According to PBEsol, Sc₃GaAl₂N₆ (scandium gallium aluminum nitride) in P3̄m1 has a cell volume per atom of 9.9 Å³ per atom.
According to PBEsol, WMo2CoRu in Fmm2 (remark: doubtful: the cell and its end members may not have kept one structure) has a WMo₂Co₂–WMo₂Ru₂ mixing energy (I4mm endmembers as reference) of -23.94 meV/atom.
According to r²SCAN+D3(BJ), ZrAs₂O₆F₂ in P3̄m1 (on the lattice of ZrP2O6F2) has a mean NN distance of 1.682 Å and an average nearest-neighbor distance at the 4-coordinate As site of 1.650 Å.
According to PBEsol, ordered Rb₀.₅Na₀.₅ZnSb in P3̄m1 (remark: doubtful) has a static dielectric constant κ of 20.1.